First-principles data

Task: estimate the r2SCAN+rVV10 result for SiO(SO3) (Pmc21, #26).
Answer: calculated electronic band gap 4.88 eV

Task: estimate the r2SCAN meta-GGA result for Al3C2 (P-3m1, #164).
Answer: ΔHf -0.18 eV/atom

Task: estimate the AFQMC on cohesion (with the RPA's size correction) result for Ag2CuAsS4 (I-42m, #121).
Answer: E_coh (AFQMC) 3.22 eV/atom and relative correlation contribution to the cohesive energy 58 %

Q: What does r2SCAN+rVV10 give for CuTiTeO5 (P-1, #2)?
A: The mass density is 5.52 g/cm³, the decomposition energy (negative if stable) is 81 meV per atom and the cohesion energy is 5.04 eV/atom.

Q: What does r2SCAN meta-GGA give for the (11-26) surface plane of TiCo2Be (R-3m, #166)?
A: The γ_surf is 2.50 J m-2.

Q: What does r2SCAN meta-GGA give for ordered Ba0.5Sr0.5Br2 (P21/m, #11)?
A: The shear modulus is 10 GPa and the Young modulus is 27 GPa.

Task: estimate the r2SCAN meta-GGA result for BaMo2O6 (C2/m, #12).
Answer: mass density 5.71 g/cm³, decomposition energy (negative if stable) 84 meV per atom, cohesion energy 5.83 eV/atom and N(EF) 0.24 per eV per atom

Q: What does r2SCAN meta-GGA give for NdCoSi (I41md, #109) (remark: not an altermagnet, but too close in energy to one to be ranked)?
A: The transport spin polarization for the optimal current direction is 0.00 %, the max. AM spin splitting is 0.00 eV and the average AM spin splitting is 0.000 eV.

Q: What does r2SCAN+U give for CuNi2PtO5 (P21/m, #11)?
A: The mass density is 7.95 g/cm³ and the decomposition energy (negative if stable) is 136 meV per atom.

Q: What does r2SCAN+rVV10 give for ZrTaV2Se6 (P3, #143)?
A: The ΔHf is -1.16 eV/atom.

Q: What does r2SCAN meta-GGA give for the (061) surface of Fe5Ir7 (Cmmm)?
A: The workfunction is 5.11 eV.

Q: What does r2SCAN meta-GGA give for Mn4Al3Si5 (P4mm, #99)?
A: The atomic volume is 13.8 Å3/atom.